DFT results

crystal & symmetry & functional & volume per atom [A^3/atom] \\
\hline
V$_{2}$ZrO$_{6}$F$_{2}$ & P$\bar{3}$m1 & r²SCAN & 16.2 \\